MACE-MPA-0 (machine-learned potential) predicts that Ag$_2$CdSn in #156 (remark: without LO-TO splitting) has an ω$_{max}$(Γ) of 133 cm⁻¹.

r2SCAN meta-GGA predicts that V2N in R-3m has a mean atomic volume of 10.5 Å3/atom.

r2SCAN meta-GGA gives VTiCN in #160 a mean atomic volume of 9.3 Å3/atom.

PET-OMat-S (machine-learned potential) gives HfWCN in #156 a mean atomic volume of 11.3 Å3/atom.